Calculations on NaGaVO4 (I-4) with r2SCAN yield a lowest optical phonon at the zone centre (negative if imaginary) of 131.3 cm⁻¹. With PBEsol, we obtain for CuNiO2 (C2/m) (+0.5% biaxial strain in the (001) plane) a lowest optical phonon at the zone centre (negative if imaginary) of 126.8 cm⁻¹. Calculations on Hg2SiTe4 (I-42m) with PET-MAD-S 1.6 (machine-learned potential) yield a lowest optical phonon at the zone centre (negative if imaginary) of 29.47 cm⁻¹, a mean lattice thermal conductivity at 300 K of 1.073 W/(m K), a lattice thermal conductivity across the c axis at 300 K of 0.948 W/(m K), a lattice thermal conductivity along the c axis at 300 K of 1.323 W/(m K) and a mean lattice thermal conductivity at 300 K with a single isotope of each element of 1.083 W/(m K). With SevenNet-0 (machine-learned potential), we obtain for ordered ZnS0.4Se0.2Te0.4 (Cm) (+1% biaxial strain in the (001) plane) a lowest optical phonon at the zone centre (negative if imaginary) of 43.85 cm⁻¹. Calculations on LiI (P-3m1) (+1% uniaxial strain along [1-100], other dimensions held) with HSE06+D3 yield a lowest optical phonon at the zone centre (negative if imaginary) of 44.34 cm⁻¹. With HSE06, we obtain for LaAlSeS (Pm) (+0.8% biaxial strain in the (001) plane) a lowest optical phonon at the zone centre (negative if imaginary) of 120.1 cm⁻¹. With HSE06, we obtain for Ca2BiInS5 (Cmc21) a lowest optical phonon at the zone centre (negative if imaginary) of 37.70 cm⁻¹. With PET-OMat-S (machine-learned potential), we obtain for AgPS (Pnma) a lowest optical phonon at the zone centre (negative if imaginary) of 21.07 cm⁻¹.